Calculations on Fe substituting for Al in tetragonal Al₂Cu (space group I4/mcm) with RPBE yield a local magnetic moment of the Fe defect atom along the cell's of 2.63 μB.
Calculations on Fe substituting for Si in orthorhombic Si₂Ti (space group Fddd) (a < b < c) with RPBE yield a local magnetic moment of the Fe defect atom along the cell's of 2.33 μB.